1. paramontroseite VO2 (space group #62), temperature: 300: Boltzmann equation in r2SCAN+U r2SCAN+U average phonon linewidth-to-frequency ratio at 300 K 2.5 %, proportion of κ_lat due to intermode phonon tunnelling at 300 K (Boltzmann transport, r²SCAN+U) 3.64 %